First-principles data

When a neutral Cl-on-Se antisite (Cl_Se) in a sheet of ScSeCl (36-atom simulation cell) is calculated with DFT-LDA, the calculated largest gap near EF is 1.414 eV and the calculated occupied-unoccupied gap is 0.000 eV. When a neutral Zn vacancy (site 1 of 4) in MgZn7O8 (C2) (32-atom cell) is calculated with HSE06 hybrid DFT (remark: doubtful: the result may owe much to the strain of another method's geometry), the calculated largest gap near EF is 1.890 eV and the calculated occupied-unoccupied gap is 0.305 eV. We ran HSE06+D3(BJ) on B2AsP (P-4m2) and found that its calculated largest gap near EF is 1.805 eV and its calculated occupied-unoccupied gap is 1.805 eV. We ran DFT (PBEsol) on F substituting for O (F_O) (next to 1 B and 1 P) in BaBPO5 (P3_121) (1-in-15 replacement) and found that its calculated largest gap near EF is 3.377 eV and its calculated occupied-unoccupied gap is 1.213 eV.